With r2SCAN, we obtain for tetragonal Ba2HfReN5 [P4/nmm, tetragonal] a net spin moment of 0.00 μB per atom.
Calculations on hexagonal Zn2FeScO5 [P63/mmc, hexagonal] with r²SCAN+U yield a density of 4.98 g/cm3 and a signed distance to the hull of all other phases (positive above) of 35 meV per atom.
With r²SCAN+U, we obtain for Ni2Al6O11 [P-3] a calculated min. direct gap of 3.87 eV.
With r2SCAN, we obtain for orthorhombic Ga2TaO3 [Cmcm, orthorhombic] an enthalpy of formation of -1.92 eV atom⁻¹.
With DD-r²SCANH with spin-orbit coupling, we obtain for Mg2NbN3 [Cmc21] a calculated Eg of 4.37 eV.
With r2SCAN, we obtain for monoclinic SrSc2IrO6 [Pc, monoclinic] an enthalpy of formation of -2.79 eV atom⁻¹.
With r2SCAN, we obtain for monoclinic Cu4MoO5 [Cm, monoclinic] an enthalpy of formation of -1.11 eV atom⁻¹.
With r2SCAN, we obtain for monoclinic Na2HfGeO5 [P21/c, monoclinic] (spin-restricted) an enthalpy of formation of -2.51 eV atom⁻¹.
With PBEsol, we obtain for cubic TiV2Al [F-43m, cubic] a density of 5.14 g/cm3, a signed distance to the hull of all other phases (positive above) of 86 meV per atom and an electronic density of states at the Fermi level N(EF) of 1.14 per eV per atom.
With HSE06+D3, we obtain for monoclinic Cu2Se3 [P21/m, monoclinic] a calculated Eg of 0.00 eV.
Calculations on SrNi6Al6TiO18 [R-3] with HSE06 yield an enthalpy of formation of -2.49 eV atom⁻¹.
With r²SCAN+rVV10, we obtain for triclinic LaVS4 [P-1, triclinic] a net spin moment of 0.00 μB per atom.
Calculations on orthorhombic Y2MnBBi [Cmce, orthorhombic] with r²SCAN+rVV10 yield a density of 7.09 g/cm3, a signed distance to the hull of all other phases (positive above) of 147 meV per atom, a cohesive energy of 4.75 eV atom⁻¹ and an electronic density of states at the Fermi level N(EF) of 0.36 per eV per atom.
With r2SCAN, we obtain for rhombohedral CsICl2 (cesium dichloroiodate) [R-3m, rhombohedral] a net spin moment of 0.00 μB per atom.
Calculations on the (10-13) surface of MoRu3 [P63/mmc] with r2SCAN yield an E_surf of 2.85 J m-2.
Calculations on hexagonal LaCo4Ni [P-6m2, hexagonal] with r2SCAN yield a net spin moment of 1.09 μB per atom.